Computed values

Formula, Space group, System, Functional, Remark, Substitution energy [eV]
WMoO6, #99, "Nb_Mo, 1/4 substitution", BLYP, doubtful: it includes the strain energy of another functional's geometry, -0.25
alpha-manganese(II) sulfide, #225, "As_S, 1/16 substitution", PET-OMat-S (machine-learned potential), not the ground state, 0.89
Sn2GeSTe2, #156, "Ga_Ge, 1/4 substitution", PBEsol, doubtful: it includes the strain energy of another functional's geometry, -0.14
In2GaAl2P5, Cm, "S substituting for P (site 3 of 5), 1 in 15", r²SCAN, -, 0.58
GaAl3O6, #8, "N_O (site 1 of 6), 1/18 substitution", PBEsol, -, 5.04
GaAlP2, #160, "In_Al, 1/7 substitution", PBEsol+D3, doubtful: it includes the strain energy of another functional's geometry, 0.48
SnPtS4, #156, "Ta_Sn (site 1 of 2), 1/6 substitution", LDA, doubtful: it includes the strain energy of another functional's geometry, -1.77
spinel germanium(IV) nitride, -, "Al_Ge (4-fold site), 1/12 substitution", LDA, -, -0.92
PtTe2, P-3m1, "Bi substituting for Te, 1 in 18", optB88-vdW, doubtful: it includes the strain energy of another functional's geometry, 0.03
barium disilicide, #191, "Y_Ba, 1/12 substitution", PBE, doubtful: it includes the strain energy of another functional's geometry, 0.17
TiPdGe, #189, "Sb_Ge (next to 6 Pd and 3 Ti), 1/9 substitution", PET-OMAD-S (machine-learned potential), -, 0.67
SiGe3O8, #5, "Al_Si, 1/4 substitution", r²SCAN, doubtful: it includes the strain energy of another functional's geometry, 2.84
aluminium tantalate, #65, "W_Ta, 1/4 substitution", AM05, doubtful: it includes the strain energy of another functional's geometry, 2.86
wurtzite aluminum nitride, -, "Ge_N, 1-in-24 doping, with +2.4% equibiaxial strain parallel to (0001)", PBEsol, -, 7.59
Ag3ClBr2, P-3m1, "Hg substituting for Ag (next to 3 Br and 3 Cl), 1 in 12", PBE, -, 0.52
ScAlO3, R3c, "Mg substituting for Al, 1 in 8", PBEsol, -, 3.47
Sn4S5Se3, P1, "I substituting for Se (site 1 of 3), 1 in 6", PBE+D3, doubtful: it includes the strain energy of another functional's geometry, -0.21
4H-elemental silver, -, "In_Ag (site 1 of 2), 1/36 substitution", PET-OMat-S (machine-learned potential), -, -0.40
Sr2ZrTiO6, #87, "La_Sr, 1/6 substitution", TPSS, doubtful: it includes the strain energy of another functional's geometry, -0.40
MgCdSSe, P3m1, "Li substituting for Cd, 1 in 9", PBE, doubtful: it includes the strain energy of another functional's geometry, 0.44
Zr2Ta5C7, #12, "F_C (site 3 of 4), 1/21 substitution", PBE, -, -2.19
HfZrTi2O8, #44, "Ta_Ti (site 1 of 2), 1/6 substitution", PBE, -, 0.81
Ga7Te10, #155, "Sb_Te (site 2 of 5), 1/20 substitution", PBE, -, 0.66
sellaite (magnesium fluoride), -, "O_F, 1-in-16 doping, with +1.5% equibiaxial strain parallel to (001)", PBE+D3(BJ), doubtful: it includes the strain energy of another functional's geometry, 3.75